{"compound": "Co5Cu2", "space_group": "R-3m, no. 166", "system": "(11-20)-oriented surface, 3.7 Å thin film", "method": "MEAM (force field)", "surface energy per unit area [J/m²]": 1.93}
{"compound": "Hf2Co2In", "system": "(100)-cut slab, thickness: approx. 7 Å, indexing: ordered cell, substitution: Ni for outermost Co", "method": "r2SCAN meta-GGA", "E_vac − EF [eV]": 3.88}
{"compound": "beta-BeO", "system": "point defect H(O), on 1 of 32 sublattice sites", "method": "r2SCAN meta-GGA", "substitution energy E_sub [eV]": 9.29}
{"compound": "VOF2", "space_group": "Cc, no. 9", "system": "point defect Cr(V), on 1 of 8 sublattice sites", "method": "DFT (PBEsol)", "lattice parameter a [Å]": 8.915, "b [Å]": 5.280, "lattice constant c [Å]": 5.230, "⟨dNN⟩ at the dopant site [Å]": 1.809, "volume change per atom [%]": -3.486}
{"compound": "TaSnS4", "space_group": "P21/m", "system": "sheet, 2 layers", "method": "r2SCAN+D3(BJ)", "E_vac − EF [eV]": 5.73}
{"compound": "MgCu2Zn4", "space_group": "I4/mmm, no. 139", "system": "(101)-oriented surface, 7.7 Å thin film", "method": "DFT (PBEsol)", "surface energy per unit area [J/m²]": 1.34}
{"compound": "Cu2ZnCl4", "space_group": "I-42m, no. 121", "system": "(101)-oriented surface, 9.5 Å thin film", "method": "HSE06 hybrid DFT", "ionisation energy [eV]": 6.79}
{"compound": "Ta2SbO7F", "space_group": "Cmmm, no. 65", "method": "SevenNet-0+D3(BJ) (machine-learned potential)", "elastic Debye temperature θD [K]": 546.6}
{"compound": "La2Pd2SiAs", "space_group": "P-6m2, no. 187", "system": "(11-20)-oriented surface, 8.6 Å thin film", "method": "optPBE-vdW", "calculated bandgap [eV]": 0.00}
{"compound": "MgZrRh", "space_group": "Pnma, no. 62", "method": "PET-MAD-S 1.6 (machine-learned potential)", "bulk elastic modulus [GPa]": 120}
{"compound": "ScZrN", "space_group": "P3m1", "system": "P substituting for N, 1 in 9", "method": "r2SCAN meta-GGA", "density of states N(E) averaged over approximately EF ± 0.4 eV [states/eV per atom]": 0.690}
{"compound": "Ca2PdCuAl4", "space_group": "Amm2, no. 38", "system": "(010)-oriented surface, 4.2 Å thin film", "method": "r2SCAN meta-GGA", "calculated bandgap [eV]": 0.00}
{"compound": "Ta2TeSe2", "space_group": "Pm, no. 6", "method": "optB88-vdW", "calculated bandgap [eV]": 0.00}
{"compound": "Sn4Cd3HgS8", "space_group": "P-3m1, no. 164", "method": "vdW-DF-C09", "density of states N(E) averaged over approximately EF ± 0.4 eV [states/eV per atom]": 0.220}
{"compound": "rhombohedral LaAlO3", "space_group": "R-3c", "system": "Ni substituting for Al, 12.5% Ni", "method": "r2SCAN meta-GGA", "lattice parameter a [Å]": 5.382, "lattice constant c [Å]": 13.12, "average distance from the dopant site to its 6 nearest neighbors [Å]": 1.942, "volume change per atom [%]": 0.602}
{"compound": "RhSb", "system": "(001) film, about 10 Å thick, with Ge for the outermost Sb", "method": "r2SCAN meta-GGA", "calculated bandgap [eV]": 0.00}
{"compound": "TlSbTeO6", "space_group": "P312, no. 149", "method": "SevenNet-0 (machine-learned potential)", "G_Hill [GPa]": 23.05, "Young's modulus (Voigt–Reuss–Hill average) [GPa]": 59.80, "elastic constant C11 [GPa]": 141.9, "elastic constant C12 [GPa]": 70.05, "elastic constant C13 [GPa]": 19.39, "elastic constant C33 [GPa]": 42.72}
{"compound": "c-Zr3N4", "system": "point defect Sn(Zr), on 1 of 12 sublattice sites", "method": "DFT (PBEsol)", "calculated maximum bandgap in the neighbourhood of the Fermi energy [eV]": 0.884, "calculated HOMO-LUMO energy gap ΔEHL [eV]": 0.884, "measured": "undoped Zr3N4 (cubic (c-Zr3N4), I-43d): band gap = 1.6 eV"}
{"compound": "L10 AuCu", "space_group": "P4/mmm, no. 123", "system": "point defect In(Cu), on 1 of 16 sublattice sites", "method": "HSE06 hybrid DFT", "remark": "doubtful: it relaxed to a cell whose proportions differ from the given one's by over 8%", "substitution energy E_sub [eV]": -0.18}
{"compound": "LaAgAl4Ge2", "space_group": "R-3m, no. 166", "method": "mBEEF", "remark": "doubtful: it includes the strain energy of another functional's geometry", "formation energy from the elements [eV per atom]": -0.36}
{"compound": "Sm3YRh4", "space_group": "Im-3m, no. 229", "method": "PET-OMat-S (machine-learned potential)", "volume [Å³/atom]": 21.2}
{"compound": "K2NaCrF6", "space_group": "Fm-3m", "method": "HSE06 hybrid DFT", "lattice parameter a [Å]": 8.315, "ρ [g/cc]": 3.087, "mean nearest-neighbor separation [Å]": 2.150, "closest atom–atom distance [Å]": 1.908, "measured": "a = 8.266 Å (elpasolite, X-ray diffraction)"}
{"compound": "GeScBiTe4", "space_group": "I-4m2, no. 119", "method": "HSE06 hybrid DFT", "remark": "doubtful: it includes the strain energy of another functional's geometry", "energy of mixing ΔE_mix (reference states: GeSc2Te4 and GeBi2Te4, both in space group I-4m2) [meV atom⁻¹]": 13.09}
{"compound": "ZrPt4S5Se5", "space_group": "Cm", "system": "sheet, 2 layers", "method": "HSE06+D3(BJ)", "calculated bandgap [eV]": 1.24}
{"compound": "Mg2Au4AgZn", "space_group": "P4/mmm, no. 123", "system": "neutral point defect Ag(Au), relative to the pure elements, supercell of 32 atoms", "method": "PET-MAD-S 1.6 (machine-learned potential)", "ΔEf [eV]": 0.45}
{"compound": "Ti", "space_group": "P6/mmm, no. 191", "system": "point defect Co(Ti) (11-fold site), on 1 of 36 sublattice sites", "method": "r2SCAN meta-GGA", "lattice parameter a [Å]": 4.543, "lattice constant c [Å]": 2.824, "average distance from the dopant site to its 11 nearest neighbors [Å]": 2.844, "volume change per atom [%]": -1.114}
{"compound": "La2Pd4AgSb3", "space_group": "C222, no. 21", "system": "point defect As(Sb) (5-fold site), on 1 of 9 sublattice sites", "method": "r2SCAN+SOC", "remark": "doubtful: it includes the strain energy of another functional's geometry", "substitution energy E_sub [eV]": -0.12}
{"compound": "NdBr3", "space_group": "Cmcm, no. 63", "system": "two-dimensional crystal, 1 ML", "method": "HSE03", "highest spin magnetic moment among all atomic sites [Bohr magnetons]": 2.852}
{"compound": "BeZn3S4", "space_group": "Fmm2, no. 42", "method": "r2SCAN meta-GGA", "volume [Å³/atom]": 18.1}
{"compound": "CoPdPt7", "space_group": "Fmm2, no. 42", "method": "PET-OMat-S (machine-learned potential)", "elastic Debye temperature θD [K]": 253.1}
{"compound": "NbCo4Ag", "space_group": "F-43m, no. 216", "method": "DFT (PBEsol)", "lattice parameter a [Å]": 6.628, "ρ [g/cc]": 9.956, "mean nearest-neighbor separation [Å]": 2.478, "mean Co–neighbor distance (6 nearest neighbors) [Å]": 2.344}
{"compound": "HInO2", "space_group": "P2_13, no. 198", "system": "neutral point defect V(H), 64-atom supercell", "method": "DFT-LDA", "total spin moment ms of the cell [Bohr magnetons]": 1, "highest spin magnetic moment among all atomic sites [Bohr magnetons]": 0.535}